Calculated properties

F-43m CdSe(110)/Cmc2_1 Gd3GaO6(110) interface / r2SCAN+rVV10 with HSE06 band edges (remark: 4f levels left out) / VBO (film − the substrate): 1.24 eV / CBO (film − the substrate): -2.70 eV
Pnma NaMgF3(101) covered by Fm-3m PaN(100) / r2SCAN+rVV10 (remark: this method failed a lab check: work of separation) / work of separation: 0.78 J/m2
Si→Sb substitution at the IrSi(001)/Si(111) junction interface, 1.3×10¹⁴ cm⁻² / HSE06 (remark: an idealized interface; the same calculation in r2SCAN failed its lab check) / change in electron barrier height upon doping: -0.57 eV
F-43m SiGe(110)/I-42d ZnGeAs2(110) interface / r2SCAN+rVV10 with HSE06 band edges (remark: not checked against measurements) / VBO (film − the substrate): 0.14 eV / CBO (film − the substrate): 0.12 eV
Hf in contact with ZnSe(001) / r2SCAN / interfacial energy: -0.49 J/m2
Fm-3m Mg2Ge(110)/R3c ZnSnO3(11-20) interface / r2SCAN+rVV10 with HSE06 band edges / VBO (film − the substrate): 3.58 eV / CBO (film − the substrate): 0.85 eV
Co2B in contact with β-Ga2O3(100) / r2SCAN with HSE06 band edges (remark: this method failed its lab check) / Schottky barrier to the conduction band: 0.47 eV / Schottky barrier to the valence band: 3.72 eV
Al in place of Si at the interface of NiSi(100) on Si(111), 0.65×10¹⁴ per cm² / r2SCAN (remark: the contact is strongly strained; the reference site may not be converged; an idealized interface; this method failed its lab check) / segregation energy from bulk Si: -1.47 eV / E(solute at interface) − E(solute in bulk NiSi): -0.41 eV
P42/mnm MgF2(100) on monolayer WS2 / r2SCAN+rVV10 (remark: an idealized interface; this method failed its lab check) / inverse interface capacitance (electronic and ionic response): 11.1 m²/F / extra SiO₂-equivalent thickness with electronic and lattice screening: 3.8 Å
F-43m TiPtGe(100) covered by Fm-3m Ir(100) / r2SCAN+rVV10 / shortest nearest-neighbor distance across the interface: 2.44 Å / interfacial dipole energy: 1.36 eV
P-3m1 SrMg2As2(0001)/P4_12_12 TeO2(110) interface / r2SCAN+rVV10 with HSE06 band edges / VBO (film − the substrate): 1.86 eV / CBO (film − the substrate): -0.41 eV
largely disordered Zr3La deposited on amorphous HfSiO4, interfacial oxygen 4.5 nm⁻² / r2SCAN (remark: a learned potential made the glass) / Φ_m,vac (separated metal slab): 2.804 eV